Simulation summary

We ran r²SCAN with HSE06 band edges on Sm on Ga's site in GaVO4 (C2/m) (in the growth that favours it most) (remark: further charges may be stable) and found that its E_form at the VBM (q = 0) is 3.13 eV. When a Zn substitutional next to a native Si interstitial in c-Si is calculated with r²SCAN (remark: Zn_Si–Si_i(+2) has rearranged away from the named sites), the association energy for (Zn_Si-Si_i)^{+2} formed from Zn_Si^{0} + Si_i^{+2} (positive if bound) is 3.23 eV. When the (010) facet of alpha-PbO2-type ZnF2 (outermost layer 2 F, subsurface Zn, from the bulk band edges) is calculated with HSE06, the ionisation energy is 9.70 eV. We ran r²SCAN on the (100) facet of Zn2SiO5 (Imm2) (outermost layer 2 Zn, subsurface 2 O, from the bulk band edges) and found that its ionisation energy is 6.86 eV. When a dilute Y solute in Hf3AlN (Cmcm) is calculated with r²SCAN (remark: it replaces Hf; with a chemical potential of -0.44 eV for the replaced atom), the solution energy referenced to the solute's elemental chemical potential is 0.26 eV. We ran r²SCAN with HSE06 band edges on a Rb-site vacancy in RbLiHfS3 (Cmcm) (remark: further charges may be stable) and found that its ZPL of the conduction-band-to-defect transition (initial charge state 0) is 2.24 eV, its relaxation energy for electron capture in charge state 0 is 1.12 eV, its mean energy of the phonons coupled to electron capture by a center of charge 0 is 25 meV, its lower bound on the Huang–Rhys factor S for electron capture in charge state 0 is 44.4, its classical barrier for nonradiative electron capture in the 0 charge state is 0.28 eV and its emission peak energy for radiative electron capture in charge state 0 is 1.11 eV. We ran r²SCAN on N substituting for O next to an In-site vacancy in InGaZnO4 (P2/m) (modeled as an ordered alloy) (remark: N_O–v_In(+2) may not be converged; the host may rearrange around N_O(+2); the host may rearrange around v_In(0)) and found that its association energy for (N_O-V_In)^{+2} formed from N_O^{+2} + V_In^{0} (positive if bound) is 5.90 eV. When the (101) surface of Cu2CdGeSe2S2 (C2) (ending in CuS over CdGeSe2) is calculated with r²SCAN, the surface energy γ is 0.47 J m-2. When the (10-110) surface of MgTiN2 (R-3m) (ending in N over MgTi) is calculated with r²SCAN, the surface energy γ is 2.35 J m-2. When Se vacancy in Mg5Se4S (Immm) (site 4j at 0.5 0 0.3) is calculated with r²SCAN with HSE06 band edges (remark: further charges may be stable), the unpaired-spin count for q = +2 is 0.00, the unpaired-spin count for q = +1 is 1 and the unpaired-spin count for q = 0 is 0.00. When an O-site vacancy next to a Zn-site vacancy in wurtzite ZnO (P63mc) is calculated with HSE06 (remark: shallow levels aren't counted), the highest stable charge state q_max is 2 e and the lowest charge at which the defect is stable is 0 e. When the (100) facet of C21H13CdNO4 (P-1) (outermost layer H (out of C2H), subsurface 2 C (out of C2H) and C2OH, from the bulk band edges) is calculated with HSE06, the ionisation energy is 6.58 eV. When Fe substituting for Mg in MgTe (F-43m) is calculated with r²SCAN+rVV10 with HSE06 band edges, the unpaired-spin count for q = +1 is 5, the unpaired-spin count for q = 0 is 4 and the unpaired-spin count for q = -1 is 3. We ran r²SCAN with HSE06 band edges on a native Nb interstitial in scheelite LaNbO4 and found that its unpaired-spin count for q = -1 is 0.00. We ran r²SCAN+rVV10 with HSE06 band edges on P on the Cd site in CdSnP2 chalcopyrite (at the allowed chemical potentials that minimize its formation energy) and found that its defect formation energy at mid-gap is 1.95 eV. When the (010) facet of Ag3MgF6 (P21/c) (outermost layer a half-occupied layer of F, subsurface a half-occupied layer of F, Ag, F, AgMg, F, Ag, 2 F, 2 F and Ag) is calculated with r²SCAN, the surface energy γ is 0.54 J m-2.